{"compound": "La3Zn2Sn2", "space_group": "#71", "method": "r²SCAN+rVV10", "ρ [g cm⁻³]": 6.60, "E_hull (compound itself excluded from the hull) [meV/atom]": 8, "cohesive energy (E_coh) [eV/atom]": 4.02, "density of states at the Fermi energy [per eV per atom]": 0.56}
{"compound": "La3PtSn3", "space_group": "C2/m", "method": "r2SCAN meta-GGA", "atomic volume [Å³/atom]": 28.9}
{"compound": "Nb2Pt", "space_group": "P42/mnm", "system": "(201) surface", "method": "r2SCAN meta-GGA", "surface energy per unit area [J m⁻²]": 2.66}
{"compound": "SrAlSiN3", "space_group": "#26", "method": "HSE06 hybrid DFT", "calculated minimum direct band gap [eV]": 4.56}